Computed values

Q: What does PBE give for CaHfRu₄Ge₄ in C2/m, No. 12 (+1.2% shear strain between [001] and [010])?
A: The electronic density of states near the Fermi level (within about 0.2 eV) is 0.534 states/eV per atom, the E_strain is 0.600 meV atom⁻¹ and the shear stress component is 0.918 GPa.

Task: estimate the r2SCAN+D3(BJ) result for 1T-hafnium(IV) selenide (at 2 GPa).
Answer: volume per atom 23.9 Å^3/atom

Task: estimate the MACE-MPA-0 (machine-learned potential) result for ordered Sn₁.₅Ge₁.₅As₄ in R3̄m, No. 166.
Answer: minimum optical phonon frequency ω_min at the Γ point (imaginary modes negative) -36.34 cm^-1

Task: estimate the SCAN result for CsLaSi4 in Pmmm (remark: doubtful: it includes the strain energy of another functional's geometry).
Answer: E_f -0.25 eV atom⁻¹

Task: estimate the PBEsol result for PbTiO₂S in P4/mmm, No. 123 (at 7.5 GPa).
Answer: theoretical bandgap energy 0.00 eV

Q: What does PBE give for Na₂Li₂TeSe₃ in P3m1, No. 156 (at 1.5 GPa)?
A: The volume per atom is 23.1 Å^3/atom.

Task: estimate the PBE+D3(BJ) result for Li₂P₃ in C2/m, No. 12.
Answer: calculated density 1.980 g/cm^3, average nearest-neighbor distance 2.263 Å, cell length a 5.838 Å, unit-cell parameter b 15.16 Å, cell parameter along the c axis 4.409 Å and cell angle beta (conventional cell) 113.3 degrees

Q: What does HSE06 give for yavapaiite-type BaMoP₂O₈ (+2% uniaxial strain along [001])?
A: The net magnetization is 0.17 μB/atom.

Q: What does PBE give for La2ScTiO6 in P4/mmm (at 8 GPa) (remark: doubtful)?
A: The net magnetization is 0.03 μB/atom.

Task: estimate the LDA result for LuBiSc₂O₆ in P4/mmm, No. 123.
Answer: E_f -2.81 eV atom⁻¹

Task: estimate the MACE-MPA-0+D3(BJ) (machine-learned potential) result for GaLuO₃ in Cm, No. 8 (remark: doubtful: the cells may differ in a second way, such as a distortion that only some of them made, so their differences needn't come from the stated change).
Answer: volume per atom 11.4 Å^3/atom

Q: What does GLLB-SC give for Si₂GeO₆ in C2, No. 5 (+2.4% biaxial strain in the (001) plane, other dimensions held)?
A: The CBM effective mass is 0.59 m_0.